Simulation summary

formula  space group  functional  calculated band-gap energy [eV]
Cu4In4Se7S  Imm2  AK13  0.52